First-principles data

formula	case	method	remark	result
a-InZnO (In:Zn = 1:5)	Zn atom (bonded to 4 O; 2.05 Å from the defect) at an O vacancy with one H 4.0 Å away (charge -1; as H on metal; the missing O was bonded to 4 Zn; the metals nearest to the vacant site are In at 1.9 Å, Zn at 2.0 Å, Zn at 2.0 Å, Zn at 2.0 Å and In at 3.2 Å)	r2SCAN meta-GGA	such values missed their lab check; a learned potential made the glass; it may ionize in a larger cell; metals trap two of the electrons, and in HSE06 such forms are almost never as stable as charge +1	zinc-67 quadrupolar coupling C_Q 17.0 MHz; asymmetry parameter η of the electric field gradient tensor 0.04
a-InZnO (In:Zn = 1:1)	Zn atom (bonded to 3 O and 1 H; to 4 O without the defect; 1.71 Å from the defect) at interstitial H (charge -1; as H on metal; nearest metals Zn at 1.7 Å, Zn at 1.7 Å, Zn at 2.1 Å, In at 3.4 Å and Zn at 3.5 Å)	r2SCAN meta-GGA	such values missed their lab check; a learned potential made the glass; usually not the lowest form at this charge; includes a lasting rearrangement of the glass	zinc-67 quadrupolar coupling C_Q -24.4 MHz; asymmetry parameter η of the electric field gradient tensor 0.72
a-GaZnO (Ga:Zn = 2:1)	Zn atom (bonded to 4 O; 3.41 Å from the defect) at interstitial H (charge +1; as a hydroxyl; nearest metals Zn at 2.4 Å, Zn at 2.5 Å, Ga at 2.6 Å, Zn at 2.7 Å and Ga at 3.0 Å)	HSE06 on r2SCAN geometries	such values missed their lab check; a learned potential made the glass; includes a lasting rearrangement of the glass	zinc-67 quadrupolar coupling C_Q -28.4 MHz
amorphous Ga-Zn oxide (Ga:Zn = 1:1)	Zn atom (bonded to 4 O; 3.60 Å from the defect) at an O vacancy holding one H (charge +1; as H on metal; the missing O was bonded to 2 Ga and 1 Zn; nearest metals Zn at 1.9 Å, Ga at 2.0 Å, Ga at 3.1 Å, Zn at 3.3 Å and Zn at 3.5 Å)	r2SCAN meta-GGA	such values missed their lab check; a learned potential made the glass	zinc-67 quadrupolar coupling C_Q 25.3 MHz; asymmetry parameter η of the electric field gradient tensor 0.63
a-In–Ga–Zn–O with cation ratio In:Ga:Zn = 1:2:1	Zn atom (bonded to 4 O; 3.12 Å from the defect) at an O vacancy holding two H (charge +2; as one H on metal and a hydroxyl; the missing O was bonded to 2 Ga and 1 Zn; nearest metals Ga at 1.7 Å, Zn at 2.1 Å, Ga at 2.9 Å, Ga at 3.1 Å and Zn at 3.3 Å)	r2SCAN meta-GGA	such values missed their lab check; a learned potential made the glass; includes a lasting rearrangement of the glass	zinc-67 quadrupolar coupling C_Q 43.6 MHz; asymmetry parameter η of the electric field gradient tensor 0.23
a-In–Ga–Zn–O with cation ratio In:Ga:Zn = 1:3:6	Zn atom (bonded to 4 O; 2.62 Å from the defect) at an O vacancy holding two H (charge +2; as one H on metal and a hydroxyl; the missing O was bonded to 4 Zn; nearest metals Zn at 1.8 Å, Zn at 2.1 Å, Zn at 2.7 Å, Zn at 2.9 Å and Ga at 3.5 Å)	HSE06 on r2SCAN geometries	such values missed their lab check; a learned potential made the glass	zinc-67 quadrupolar coupling C_Q -39.0 MHz
a-InZnO (In:Zn = 1:2)	Zn atom (bonded to 4 O; 2.61 Å from the defect) at interstitial H (charge +1; as a hydroxyl; nearest metals Zn at 2.3 Å, Zn at 2.4 Å, Zn at 2.6 Å, Zn at 2.6 Å and Zn at 2.6 Å)	HSE06 on r2SCAN geometries	such values missed their lab check; a learned potential made the glass	zinc-67 quadrupolar coupling C_Q 25.8 MHz
a-GaZnO (Ga:Zn = 1:5)	Zn atom (bonded to 3 O; 3.77 Å from the defect) at an O vacancy (charge +2; the missing O was bonded to 4 Zn; nearest metals Zn at 2.1 Å, Zn at 2.4 Å, Zn at 2.6 Å, Zn at 3.0 Å and Ga at 3.2 Å)	r2SCAN meta-GGA	such values missed their lab check; a learned potential made the glass; includes a lasting rearrangement of the glass	zinc-67 quadrupolar coupling C_Q 54.2 MHz; asymmetry parameter η of the electric field gradient tensor 0.15